DFT results

r²SCAN predicts that GaCo3Nb2 in P63/mmc, No. 194 has an absorption of a small sphere in water (400 to 700 nm) of 12 μm²/μm³ and an absorption of a small sphere in water (700 to 1350 nm) of 3.7 μm²/μm³.

r²SCAN gives Ga3ZnAg4Ba2 in P-4m2, No. 115 an absorption of a small sphere in water (400 to 700 nm) of 27 μm²/μm³ and an absorption of a small sphere in water (700 to 1350 nm) of 4.5 μm²/μm³.

r²SCAN gives Ti2Pt9Au in P4/mmm an absorption of a small sphere in water (400 to 700 nm) of 8.3 μm²/μm³ and an absorption of a small sphere in water (700 to 1350 nm) of 2.8 μm²/μm³.

r²SCAN predicts that Ni4GaSn in Pmc21 has an absorption of a small sphere in water (400 to 700 nm) of 23 μm²/μm³ and an absorption of a small sphere in water (700 to 1350 nm) of 4.8 μm²/μm³.

r²SCAN gives OsTiP in P-62m, No. 189 an absorption of a small sphere in water (400 to 700 nm) of 10 μm²/μm³ and an absorption of a small sphere in water (700 to 1350 nm) of 4.1 μm²/μm³.

r²SCAN gives ScZr4Zn5 in P4/mmm an absorption of a small sphere in water (400 to 700 nm) of 13 μm²/μm³ and an absorption of a small sphere in water (700 to 1350 nm) of 4.7 μm²/μm³.

r²SCAN predicts that MgSc4C2Te in P-6m2, No. 187 has an absorption of a small sphere in water (400 to 700 nm) of 20 μm²/μm³ and an absorption of a small sphere in water (700 to 1350 nm) of 10 μm²/μm³.

r²SCAN gives Ag5Mg4Sc in P4/mmm, No. 123 an absorption of a small sphere in water (400 to 700 nm) of 19 μm²/μm³ and an absorption of a small sphere in water (700 to 1350 nm) of 3.4 μm²/μm³.